We ran HSE06 on r²SCAN geometries on a Ga atom (bonded to 5 O; 3.55 Å from the defect) at interstitial H (charge -1; as a hydroxyl; nearest metals Zn at 2.3 Å, Zn at 2.6 Å, Zn at 2.6 Å, In at 2.7 Å and Zn at 2.9 Å) in amorphous InGaZnO4 (cooled at 3 K/ps) (remark: such values missed their lab check; a learned potential made the glass; metals trap two of the electrons, and in HSE06 such forms are almost never as stable as charge +1; includes a lasting rearrangement of the glass) and found that its ⁷¹Ga C_Q is -12.9 MHz.